DFT results

Formula, Symmetry, Case, Method, Remark, Result
ScInAl2N4, R-3m, -, AM05, -, calculated minimum direct energy gap 2.307 eV
Cs2SeF4Cl2, I4/m, -, r2SCAN, -, one-third of the trace of the high-frequency dielectric tensor 2.365; n∞ (orientational average) 1.538; ne − no 0.170
Cu2GaAlSe4, I-4, +5.4% shear strain between [110] and [001], HSE06, without LO-TO splitting, maximum zone-center phonon frequency (no LO-TO splitting) 360 cm⁻¹
Zn2STe, R3m, -, r2SCAN, without LO-TO splitting, maximum zone-center phonon frequency (no LO-TO splitting) 296 cm⁻¹
Sr2Se3, I41md, -, PET-OMat-S (machine-learned potential), -, formation energy per atom -1.5 eV atom⁻¹
NaBO2, Cc, -, r2SCAN, doubtful: two programs disagree under PBEsol, unit-cell parameter a 3.964 Å
ZrSi2C3, Imm2, -, HLE17, -, CBM effective mass 0.41 m_0
herzenbergite (SnS), -, "+3% biaxial strain in the (001) plane, other dimensions held", HISS, -, minimum optical phonon frequency ω_min at the Γ point (imaginary modes negative) 34.25 cm⁻¹